[PBEsol ΔSCF on r2SCAN+rVV10 geometries] fluorine-terminated m-HfO2(001) with a bridging F density of 7.6 nm⁻², surface Hf atom (bonded to 4 O and 2 F, and to F of the adsorbate; 1.1 Å below the adsorbate-free surface's top heavy atom) beside intact adsorbed CF4, adsorbed at a surface density of 0.95 × 10¹⁴ per cm² (remark: its lab check passed, but had no case like this; one of several forms of this termination; the surface is metastable, as it has a lower form; less sure for a transition metal in a compound): XPS chemical shift of Hf 4f7/2 from the substrate component = 0.23 eV